Formula & Symmetry & Method & Hydrostatic bulk modulus [GPa] \\
\hline
strontium hafnium zirconium oxide Sr$_4$Hf$_3$ZrO$_{12}$ & P$\bar{1}$ & DFT-r2SCAN & 165 \\